Calculated properties

* (110) BaLaRh$_4$ surface (F-43m), terminated by half a plane of Rh over BaLaRh$_2$: r2SCAN shift of the outer Rh atoms toward the vacuum, relative to the slab midplane -0.28 Å
* TaRhGe (Pnma), tin dissolved at low concentration: r2SCAN (remark: it replaces Ge; with a chemical potential of -0.69 eV for the replaced atom) solution enthalpy referenced to the pure solute element 0.88 eV
* CaAl2Si2-type BaCd$_2$As$_2$, vacancy on the cadmium sublattice: r2SCAN+rVV10 with HSE06 band edges acceptor ionization energy (0/-1) 0.01 eV, (0/-1) charge transition level below the CBM 0.97 eV, (-1/-2) charge transition level above the VBM 0.05 eV, (-1/-2) charge transition level below the CBM 0.93 eV
* molybdenite (MoS$_2$) (P6$_3$/mmc), selenium at the sulfur position neighboring nitrogen at the sulfur position: r2SCAN (remark: N_S–Se_S(-1) has its parts in two layers) energy of the lowest-lying structure found with net charge -1 and pair distance 4.44 Å, referenced to the closest pair 0.04 eV, energy of the lowest-lying structure found with net charge -1 and pair distance 4.77 Å, referenced to the closest pair 0.01 eV